DFT results

1. LaPdZn (P-62m): r²SCAN calculated bandgap 0.0 eV
2. SrMgCo2Ge2 (No. 164): r²SCAN free-carrier plasma frequency 3.20 eV, root-mean-square Fermi velocity 3.81 ×10⁵ m/s, figure of merit ρ0λ 20.5 ×10⁻¹⁶ Ω m², ħω_p,min 0.95 eV, largest intraband plasma frequency 3.86 eV, best-axis ρλ 14.4 ×10⁻¹⁶ Ω m²
3. Zn2CrSbO6 (No. 11): r2SCAN+U electric field gradient (EFG) Vzz at chromium nuclei 1.48 ×10²¹ V/m², EFG asymmetry (Cr) 0.62, Cr quadrupolar coupling constant CQ (absolute value) 5.37 MHz, highest zero-field quadrupole resonance frequency of the Cr nuclei 2.85 MHz, electric field gradient (EFG) Vzz at antimony nuclei 16.3 ×10²¹ V/m², EFG asymmetry (Sb) 0.11
4. LuCu2ScO2Se2 (No. 99): r²SCAN cell volume per atom 15 Å³/atom
5. double perovskite Cs2LiGdCl6: r2SCAN+rVV10 n(Cs 5p) per atom summed over filled states 6.0, mean energy of the filled cesium 5p states measured from the valence band edge -5.75 eV, n(Gd 5d) per atom summed over filled states 1.7, n(Gd 4f) per atom summed over filled states 7.1, mean energy of the filled gadolinium 4f states measured from the valence band edge -2.83 eV, n(Cl 3p) per atom summed over filled states 5.6
6. Sr2IrCuAl4 (Amm2): r²SCAN R(450 nm) 43 %, R(550 nm) 45 %, R(633 nm) 57 %, R(650 nm) 58 %
7. AgInF4 (No. 15): r2SCAN shifted to the HSE06 gap refractive index n at 58° from [100] (λ = 589 nm) 1.60, refractive index nb at 589 nm 1.60, principal refractive index at 589 nm (axis inclined 19° to c) 1.61
8. C20H20N2O8Zn (No. 2): r2SCAN+rVV10 NN H–O separation 0.98 Å, NN H–C separation 1.08 Å, NN C–O separation 1.24 Å, NN N–C separation 1.34 Å, dNN(C–C) 1.38 Å, NN Zn–O separation 2.10 Å
9. Ti2I3Cl3 (Pm): r2SCAN+U+rVV10 energy separation to the next valence band of the same spin 0.00 eV
10. C9H9CrNO7 (No. 9): r2SCAN+rVV10 electric field gradient (EFG) Vzz at nitrogen nuclei -5.57 ×10²¹ V/m², EFG asymmetry (N) 0.55, N quadrupolar coupling constant CQ (absolute value) 2.75 MHz, highest zero-field quadrupole resonance frequency of the N nuclei 2.44 MHz, electric field gradient (EFG) Vzz at chromium nuclei 3.75 ×10²¹ V/m², EFG asymmetry (Cr) 0.09
11. Y6AuP2Se3 (No. 12): r²SCAN Fermi-level DOS projected onto Y 4d orbitals (per eV per Y atom) 0.73, Fermi-level DOS projected onto Au 5d orbitals (per eV per Au atom) 0.058, Fermi-level DOS projected onto P 3p orbitals (per eV per P atom) 0.082, Fermi-level DOS projected onto Se 4p orbitals (per eV per Se atom) 0.099
12. InSnTe2 (No. 166): r2SCAN+rVV10 average Bader volume of In 23.4 Å^3, average Bader volume of Sn 25.4 Å^3, average Bader volume of Te 36.9 Å^3